Computed values

Crystal & System & Method & Remark & Result \\
\hline
monoclinic HfO$_{2}$(-111) hydroxylated to 2.3 bridged and 2.3 terminal OH groups/nm² & C atom (in C12H27HfO3; bonded to O and 3 C; one of 3 alike) of the adsorbed product of the step O-H* + Hf(OtBu)4 → O-Hf(OtBu)3* + tBuOH, coverage 0.76 per nm² & r2SCAN ΔSCF on r2SCAN+rVV10 geometries & its lab check passed, but had no case like this; the product may have lower forms & binding energy E$_{b}$ of the carbon 1s level with respect to the vacuum level of the surface without adsorbates (calibrated to one measured line) 291.84 eV \\
adsorbate-free anatase TiO$_{2}$(101) & etch step *OH + *OH → *O + H2O(g) (H2O forming from OH and a neighbouring OH; once the site has reacted with 2 HF), 1.16 nm² cell & RPBE//r2SCAN+rVV10 & not checked against measurements; a better way to the gas may need less; the initial surface may have a lower form & effective barrier including desorption, defined as the largest rise from any state to a later state 0.70 eV \\
hydrogenated amorphous SiC with 42 atomic percent hydrogen (simulated as Si$_{40}$C$_{44}$H$_{60}$) & one CH4 molecule, at one cell's lowest site, centred 2.69 Å from the nearest atom of the undisturbed glass, closest contact H to H 2.19 Å & PBE0-D3(BJ) on r2SCAN+rVV10 geometries & not checked against measurements; the glass is a bond-switching model & solution energy (relative to the free gas, negative if bound) -0.40 eV \\
a single Ir adatom on bare InAs(110) & - & r2SCAN+rVV10 & this method missed its lab check on barriers; the adatom is metastable, as it's lower once it enters or rearranges the surface; it may sink or react before it hops; it lies within the top layers, so is no ordinary adatom; probably depends on the cell's size & E$_{d}$ (hopping, easiest direction) 0.593 eV \\
gaseous TiCpCl⁻ & anion of: chloro(cyclopentadienyl)titanium & ωB97M-V//ωB97X-D3(BJ) & a ground state's spin is unsure & multiplicity of the most stable spin state 4 \\
low quartz (SiO$_{2}$) & complex of substitutional Al on the Si site and substitutional C on the Si site, charge +1, spin 1, about C1 symmetry, nucleus: O with 1 Si at 1.66 Å, with the most spin & HSE06 hybrid DFT & - & oxygen-17 hyperfine interaction tensor eigenvalue closest to zero 47.5 MHz; ¹⁷O principal hyperfine coupling constant (middle by magnitude) 48.2 MHz; ¹⁷O A-tensor eigenvalue of largest magnitude -155 MHz; core contribution to the ¹⁷O Fermi contact term 56.3 MHz \\
wet-etch step in which aqueous HF$_{2}$⁻ breaks the Ge-O bond of the SiGe oxide model Ge(OH)$_{2}$F-OSiH$_{3}$ & 3 further explicit waters, etchant at 1 mol/L, associative path & ωB97M-V/C-PCM//B3LYP-D4 & this method missed its lab check & G(TS4) − G(separated reactants) for Ge-O cleavage at 25 °C -6.9 kJ mol⁻¹; Gibbs free energy of the product complex relative to the separated reactants at 25 °C -21.2 kJ mol⁻¹ \\
adsorbed cyclo[CH$_{2}$CH$_{2}$CH$_{2}$CH$_{2}$CH$_{2}$CH] on the Si-terminated tetragonal WSi$_{2}$(112) surface & - & RPBE//rev-vdW-DF2 & the same calculation in rev-vdW-DF2 missed its lab check & E$_{f}$ (vs. CH$_{4}$(g), H$_{2}$(g)) 4.87 eV \\
initially clean w-ZnO(10-10) with 1.5 × 10¹⁴ adsorbed H atoms/cm² & 1.34 nm² cell & r2SCAN+rVV10 & - & vacuum-referenced valence-band maximum (VBM) of the slab -6.05 eV; absolute conduction band edge energy of the slab (vacuum scale) -4.73 eV \\
a-InGaZnO (In:Ga:Zn = 2:1:1) & In atom (bonded to 5 O; 3.99 Å from the defect) at interstitial H (charge +1; as a hydroxyl; nearest metals Zn at 2.5 Å, In at 2.6 Å, In at 2.7 Å, In at 2.9 Å and In at 3.2 Å) & r2SCAN meta-GGA & such values missed their lab check, which had only other elements; a learned potential made the glass & nuclear quadrupole interaction constant C_Q(¹¹⁵In) -194 MHz; EFG asymmetry parameter η 0.56 \\
Σ51 (117)[1-10] symmetric tilt grain boundary in diamond-cubic Si & - & r2SCAN meta-GGA & may depend on the cell's size & r$_{max}$ of interstitial sites (site centre to nearest nucleus) 2.98 Å \\
Si at the Σ13 (431)[-111] symmetric tilt grain boundary in bcc Mo & one solute atom per 1.01 nm² & DFT (PBEsol) & the same calculation in r2SCAN missed its lab check & lowest segregation energy, referenced to a substitutional site in bulk Mo (negative values favour segregation) -0.70 eV \\